First-principles data

- Ni$_{2}$AuSn$_{4}$ intermetallic [R-3m]: PBEsol + Boltzmann transport (remark: the same calculation in r2SCAN missed its lab check) electrical resistivity due to phonon scattering at 295 K, current along a 8.45 micro-ohm cm, ρ$_{ph}$ along the c axis at 295 K 18.8 micro-ohm cm, direction-averaged phonon-limited resistivity at 295 K 10.4 micro-ohm cm